DFT results

Task: estimate the G0W0 from r2SCAN result for tetragonal Ta4SeS [P4mm].
Answer: excited-electron lifetime at 2 eV from one-shot GW 6.1 fs, inelastic mean free path of electrons at 2 eV from one-shot GW 3.4 nm, inelastic mean free path of electrons at 5 eV from one-shot GW 0.6 nm, hot-hole lifetime at 2 eV (G0W0) 7.6 fs and G0W0 hole inelastic mean free path at 2 eV 1.8 nm